First-principles data

unsupported 8-cation-layer ZrO₂ (201) slab cleaved from the antipolar Pbca phase, Miller indices referred to a 10.1 × 5.3 × 5.1 Å cell, 6 H₂O adsorbed per 75 Å² surface cell on each side; PBEsol on r²SCAN+rVV10 geometries (remark: not checked against measurements); formation energy relative to monoclinic P21/c bulk and gas-phase H₂O at 0 K -18.0 meV per cation; parent-crystal ΔE vs. bulk monoclinic (P21/c) 41.0 meV per cation